Formula; Symmetry; System; Theory; Remark; Result
Ca2In6SiGe; Amm2; -; r2SCAN meta-GGA; -; calculated band gap 0.00 eV
AlCd₂NaTe₄; I-42m, #121; -; HSE06 hybrid DFT; -; mean electron mass 0.15 electron masses
C3H12GaN; R3m; at 8 GPa; PET-MAD-S 1.6+D3(BJ) (machine-learned potential); without LO-TO splitting; top optical phonon 3145 cm⁻¹
AgRbCs₄O₂Se; P4/mmm, #123; -; SevenNet-l3i5 (machine-learned potential); -; "shear modulus (Hill average) 6.76 GPa; Young's modulus (Hill average) 18.18 GPa; elastic constant C11 32.35 GPa; elastic constant C12 8.70 GPa; elastic constant C13 12.22 GPa; elastic constant C33 50.29 GPa"